DFT results

Task: estimate the HSE06 result for MgK2H3F (100) (#71) (9.9 Å slab).
Answer: calculated direct band gap 4.126 eV

Task: estimate the OFR2 result for the (101) surface of CoCuSn4 (P4/mmm) (14.4 Å film).
Answer: density of states within about 0.2 eV of the Fermi energy 0.485 states/eV per atom